Formula; Symmetry; Case; Theory; Remark; Result
the reaction Al(N(CH3)2)3* + ScI3* → Al(N(CH3)2)3I* + ScI2* on Al/Sc-terminated Al3Sc(111); -; -; rev-vdW-DF2; this method puts whole depositions too far uphill; ΔE_rxn (species adsorbed separately) 0.95 eV
rock-salt LaSb; -; relaxed using the r2SCAN functional; LAK; "without dispersion, so weakly bound layers or chains may lie too far apart; its Fermi surface is small, so slight doping could change this greatly"; Fermi velocity averaged over the Fermi surface 4.05 ×10⁵ m/s
amorphous Al₂O₃ with 7.2×10¹⁴ OH/cm²; -; "reaction [C6H5N]H* + Mo(NMe2)4 → [C6H5N]Mo(NMe2)3* + HNMe2 (Mo(NMe2)4 = tetrakis(dimethylamido)molybdenum) at a full inhibitor layer of aniline (bound by aniline + OH* → C6H6N* + H2O; 4.5 per nm²), in-plane cell area 1.11 nm²"; rev-vdW-DF2//r2SCAN+rVV10; "not checked against measurements; from a constrained structure, not a true saddle; one patch of a glass that a learned potential made; the slab has a lower form"; "ETS relative to the separated reactants 5.54 eV; Ea from the adsorbed state 6.12 eV"
clean (110) surface of molybdenum; -; reaction Si(OH)(OtBu)3 → Si(OH)(OtBu)2* + OtBu* (Si(OH)(OtBu)3 = tris(tert-butoxy)(hydroxy)silane), in-plane cell area 1.12 nm²; r2SCAN+rVV10; "this method missed its lab check on barriers; crowded by its periodic images; the adsorbed molecule has a nearly broken bond"; Ea from the adsorbed state 0.26 eV
CH₃C(C)O* → CH₃CO* + C* on Ni(111); -; -; RPBE//rev-vdW-DF2; not checked against measurements; ΔE_rxn (species adsorbed separately) 0.75 eV
hexagonal La₂O₃; P3̄m1; Si incorporated on the La sublattice, in the q = +1 charge state; r2SCAN meta-GGA; such values missed their lab check; "initial-state contribution to the O 1s XPS binding-energy shift from the pristine crystal, averaged over 2 atoms 1.6 Å from the defect centre 0.59 eV; initial-state O 1s ΔBE referenced to the defect-free host (1 atom, distance to defect center 1.7 Å, algebraic minimum over 2 nonequivalent sites at that distance) 0.59 eV; initial-state O 1s core-level shift (CLS, binding-energy scale) from pristine bulk for one atom in the shell 1.7 Å from the defect center, higher in value of the shell's 2 site classes 0.78 eV; initial-state O 1s BE shift vs. pristine bulk (one atom, 3.6 Å from defect center) -0.29 eV; initial-state contribution to the O 1s XPS binding-energy shift from the pristine crystal, averaged over 2 atoms 3.7 Å from the defect centre -0.28 eV"
oxygen vacancy near the GeO₂/Ge(001) interface; -; z = 4.9 Å into a-GeO₂ (z = 0 at interface 2), bonding neighbors: 2 Ge; HISS; "one site in one model; not converged with the cell's size; the same calculation in HSE06 missed its lab check"; +2/0 trap level above the germanium valence band edge 0.09 eV
the reaction SiClF2* → SiClF* + F* on Si-terminated TaSi2(10-12); -; -; harmonic transition-state theory on r2SCAN+rVV10//rev-vdW-DF2; the same calculation in rev-vdW-DF2 missed its lab check on barriers; "base-10 logarithm of the forward reaction rate constant in s⁻¹ at 200 °C 9.0; base-10 logarithm of the forward reaction rate constant in s⁻¹ at 300 °C 9.8; base-10 logarithm of the forward reaction rate constant in s⁻¹ at 400 °C 10.4"
substitutional Ag at the Ti site 4.2 Å below the Al-terminated γ-TiAl(110) surface; -; indexed on the four-atom unit cell; rev-vdW-DF2; -; "signed vertical distance of Ag above the clean slab's top atoms -4.09 Å; off-centre displacement of the silver atom 0.06 Å; shortest Ag–Ti distance 2.81 Å; shortest Ag–Al distance 2.83 Å; net Bader charge of Ag -1.21 e; largest shift in a host atom's position 0.09 Å"
α-cristobalite SiO₂(101) surface with 4.9 NH₂/nm²; -; gain peak (mostly the bend of NH bonded to Hf and Si) in the infrared difference spectrum (after less before, reacting groups only, field normal to the surface, 20 cm-1 line width) of the step N-H* + Hf(NEtMe)4 → N-Hf(NEtMe)3* + HNEtMe, 1.6 nm² per periodic cell; r2SCAN+rVV10; "not checked against measurements; one of several forms of this termination; the product may have lower forms"; IR intensity increase ΔI per cell, as one line of the same peak height 110 km/mol
cubic SiC (3C, F-43m) with 3.7% of the silicon atoms replaced by bismuth (1.8×10²¹ cm⁻³); -; periodic neutral impurities, r2SCAN lattice of the undoped host, spin-orbit coupling neglected; TASK on r2SCAN geometries; not checked against measurements; number of conduction-band electrons per donor 1
a-InGaZnO₄ (cooling rate 3 K/ps); -; "O atom (neighbours Ga at 1.97 Å (which has 3 O), In at 2.20 Å (5 O), In at 2.23 Å (4 O), In at 2.37 Å (6 O); 2.64 Å from the defect) at an O vacancy (charge +1; the missing O was bonded to 1 In, 1 Ga and 2 Zn; nearest metals Ga at 1.8 Å, Zn at 1.9 Å, In at 2.5 Å, Zn at 2.8 Å and Ga at 3.6 Å)"; HSE06 on r2SCAN geometries; "a learned potential made the glass; it may ionize in a larger cell; this form is never the stable one in HSE06"; "spin-up minus spin-down s-electron count in the atomic PAW sphere 0.011 electrons; p spin population ρp inside the atom's PAW sphere 0.041 electrons"
wurtzite AlN alloyed with In at 41.7% of the cation sites; -; no applied stress, one quasirandom Al₂₈In₂₀N₄₈ supercell, lowest-energy route found for polarity inversion of 48 f.u., path unconstrained; GGA-PBEsol; not checked against measurements; energy barrier to polarisation reversal, ΔEb 91.5 meV per formula unit
clean Si(001)-2×1 with rebonded SB steps; -; reaction Ge2H6(g) → Ge2H5* + H* (dissociative adsorption) at two neighbouring rebonded atoms at a step's foot (bare Si and bare Si), 4.73 nm² cell; r2SCAN+rVV10; "this method missed its lab check on barriers; a structure isn't fully relaxed; the steps were kept buckled, though a level form with spins is lower in some methods"; reverse activation energy 2.13 eV
the reaction 11 Al(C2H5)3(g) + 2 Ta(CH3)3Cl2(g) → Ta2Al(s) + 6 Al(C2H5)2(CH3)(g) + 4 Al(C2H5)2Cl(g) + 13/2 C2H4(g) + 13/2 C2H6(g); -; -; RPBE//rev-vdW-DF2; this method missed its lab check, putting depositions too far uphill; "electronic energy of reaction -3.72 eV; Gibbs free energy change at 200 °C for gaseous reactants and products each at 1 bar -10.57 eV; Gibbs free energy change at 300 °C for gaseous reactants and products each at 1 bar -11.92 eV; Gibbs free energy change at 400 °C for gaseous reactants and products each at 1 bar -13.24 eV"
the gas-phase reaction ZrCl3(hfac) → ZrCl3 + hfac; -; hfac: hexafluoroacetylacetonato; a collision-limit estimate on ωB97M-V//PBE0-D3(BJ); not checked against measurements; "log10 of an upper bound on the high-pressure rate constant in s⁻¹ at 200 °C -33.3; log10 of an upper bound on the high-pressure rate constant in s⁻¹ at 300 °C -23.9; log10 of an upper bound on the high-pressure rate constant in s⁻¹ at 400 °C -17.3"
hydrogenated amorphous SiCN with 39 atomic percent hydrogen (simulated as Si₃₆N₂₂C₂₈H₅₄); -; one HCl molecule; PBE0-D3(BJ) on r2SCAN+rVV10 geometries; "not checked against measurements; the glass is a bond-switching model; for the intact gas, which may also react with the glass; in some cells what the saddle joins is unconfirmed, or the top is approximate, as no saddle converged, or the gas reacts beyond the saddle, or one of the path's saddles is unconfirmed, so the barrier may be too low"; "median permeation activation energy EP (5 cells, maximum along the most favorable pathway through the glass, measured from the free gas) 0.60 eV; 5-cell median of the bottleneck energy on the easiest diffusion path through the glass, relative to the most stable site 0.99 eV"
aqueous cleavage of the Ge-Si bond of GeH-Si at a corner of a ten-atom cage cut from silicon and capped with H, as on a (111) face, with Si elsewhere (a cluster model of SiGe) by HF2⁻; -; extra explicit H2O: 3, etchant: 1 mol/L, pathway: direct, no adduct; r2SCAN-D4/SMD//B3LYP-D4; "this method missed its lab check; ωB97M-V's barriers for Ge and SiGe are far above those from measured etch rates"; "Δ‡G at 25 °C (greatest increase from the reactants or any preceding local minimum) 168.8 kJ mol⁻¹; log10 k (Eyring, per bond, k in s⁻¹, 25 °C, 1 M etchant) -16.8"
gas-phase dissociation WOCl4(NHMe2) → WCl4(NHMe2) + O; -; -; B2GP-PLYP-D3(BJ)//ωB97X-D3(BJ); not checked against measurements; BDE at 0 K 6.09 eV
Ta(CH₃O)₃(NH₃)* → Ta(CH₃O)₃* + NH₃* on TaN(101̄1) (ε phase, N-term.); -; -; RPBE//rev-vdW-DF2; this method puts whole depositions too far uphill; ΔE_rxn (species adsorbed separately) -1.14 eV
a 5-atom Ir cluster on bare TiN(100); -; lowest form found, unreacted with the surface; RPBE; "the same calculation in r2SCAN+rVV10 missed its lab check; a larger cell may hold a lower, longer shape"; "energy gain per atom on clustering of isolated adatoms (positive if clustering is favourable) 1.04 eV; dissociation energy for loss of one atom as an isolated adatom 1.15 eV; formation energy per atom relative to the bulk metal 1.59 eV; Eb = (E_slab + n E_atom − E_cluster/slab)/n 4.94 eV; fragmentation energy, N → 3 + 2 atoms, both fragments adsorbed 1.83 eV"
isolated Ru adatom at the A-type step (square microfacet) of Ru(0001), with every third edge site occupied by Mg; -; -; r2SCAN+rVV10; "this method missed its lab check on barriers; the adatom is metastable, as it's lower once it enters or rearranges the surface; the program warned about an electronic state; the slab's magnetism may be an artefact; the added element's arrangement is assumed"; "Ed on the upper terrace (hop mechanism) 0.669 eV; step-edge (Ehrlich–Schwoebel) barrier for interlayer hopping, descent saddle minus terrace saddle 0.472 eV; Schwoebel barrier for exchange at the step edge (descent saddle less terrace saddle) 0.063 eV"
free pair of neutral palladium and bismuth atoms; -; state: lowest found, energy reference: free atoms; scalar-relativistic MP2; "not checked against measurements; lacks spin-orbit coupling, which matters here"; "V(r = 1.2 Å) 137.6 eV; V(r = 1.3 Å) 88.53 eV; V(r = 1.4 Å) 56.28 eV; V(r = 1.5 Å) 35.40 eV; V(r = 1.6 Å) 21.77 eV; V(r = 1.8 Å) 6.955 eV"
Σ21 (541)[-111] symmetric tilt grain boundary in bcc Ta; -; -; r2SCAN meta-GGA; not checked against measurements; energy per unit area to cleave the defect-free crystal along the boundary planes 5.50 J m⁻²